Computed values

According to PBEsol, Ni2SnBi [P-6m2] (on the lattice of Cu2SnBi) has a ρ_0λ along c of 17.92 10⁻¹⁶ Ω m².
At the PBE level, tetragonal NSiTi [I-4m2, tetragonal] shows a ρ_0λ along c of 13.09 10⁻¹⁶ Ω m².
According to PBE, δ-Al3Ni2 [P-3m1] has a ρ_0λ along c of 18.02 10⁻¹⁶ Ω m².
According to r²SCAN, hexagonal close-packed magnesium (under 1.5 GPa) has a ρ_0λ along c of 9.369 10⁻¹⁶ Ω m².
At the PBEsol level, tetragonal Ir2LuSi2 [I4/mmm, tetragonal] (in the LaIr2Si2 lattice) shows a ρ_0λ along c of 12.98 10⁻¹⁶ Ω m².
At the PBE level, Co2YSi2 [I4/mmm] (on the lattice of Co2HfSi2) shows a ρ_0λ along c of 10.15 10⁻¹⁶ Ω m².
At the PBE level, δ-Pd2Al3 [P-3m1] shows a ρ_0λ along c of 18.34 10⁻¹⁶ Ω m².
At the PBE level, LaCu2Si2 [I4/mmm] shows a ρ_0λ along c of 14.33 10⁻¹⁶ Ω m².
According to PBEsol, ZnCu2P2 [I4/mmm] (on the lattice of LiCu2P2) has a ρ_0λ along c of 17.17 10⁻¹⁶ Ω m².
At the PBEsol level, tetragonal AuCu2NiSn2 [I4mm, tetragonal] (in the AgCu2AuSn2 lattice) shows a ρ_0λ along c of 11.15 10⁻¹⁶ Ω m².
According to PBE, Li3Al2 [R-3m] (on the lattice of Li3In2) has a ρ_0λ along c of 21.39 10⁻¹⁶ Ω m².
At the PBE level, tetragonal GeIrPd [P4/nmm, tetragonal] shows a ρ_0λ along c of 13.05 10⁻¹⁶ Ω m².
According to PBE+D3(BJ), hexagonal MoSe4Sn [P-6m2, hexagonal] has a ρ_0λ along c of 180.8 10⁻¹⁶ Ω m².
At the PBE level, trigonal C3HfTa2 [P-3m1, trigonal] shows a ρ_0λ along c of 11.56 10⁻¹⁶ Ω m².
At the PBE level, tetragonal Co2Si2Zr [I4/mmm, tetragonal] shows a ρ_0λ along c of 8.455 10⁻¹⁶ Ω m².
At the PBE level, tetragonal AgW4 [I4/mmm, tetragonal] shows a ρ_0λ along c of 10.42 10⁻¹⁶ Ω m².
According to PBE+D3(BJ), 3R-tantalum diselenide has a ρ_0λ along c of 113.6 10⁻¹⁶ Ω m².
According to PBE, rhombohedral MoP3TaW [R3, rhombohedral] has a ρ_0λ along c of 8.547 10⁻¹⁶ Ω m².
According to PBE, omega-phase titanium (under 6 GPa) has a ρ_0λ along c of 14.09 10⁻¹⁶ Ω m².
According to PBEsol, tetragonal HfNbSi3Ta [I4mm, tetragonal] has a ρ_0λ along c of 10.11 10⁻¹⁶ Ω m².